Compound & Space group & System & Method & Mean Bader charge per atom for 2 N atoms lying 3.4 Å from the defect center [e] \\
\hline
β-Si3N4 & P63/m & Sn on Si's site, charge 0 & r²SCAN & -2.31 \\